Computed values

We ran r²SCAN on cleavage along a (0001) plane doped with Co at Ru sites in Ru (elemental ruthenium) (P63/mmc) (7.9 Co per nm² or 1 per 2 primitive cells of the plane, neutral cell, cut between atomic planes 2.13 Å apart, with Co on the relaxed surface after cleaving) and found that its vacuum work function (of the face with Co) is 4.7 eV.